Computed values

| formula | method | shortest distance across [Å] | interface dipole [eV] |
|---|---|---|---|
| hexagonal Ti2AlN (0001)/rhombohedral ZnGeO3 (0001) stack | r2SCAN+rVV10 | 2.34 | 2.04 |
| Fm-3m Al(111) on Pbcn MgNb2O6(100), fit 2 | r2SCAN+rVV10 | 1.89 | 1.77 |
| hexagonal NbN (10-11)/trigonal BaMg2P2 (0001) stack | r2SCAN+rVV10 | 2.23 | 1.16 |
| cubic MgAu (111)/monoclinic LaNbO4 (22-1) stack | r2SCAN+rVV10 | 1.94 | 0.597 |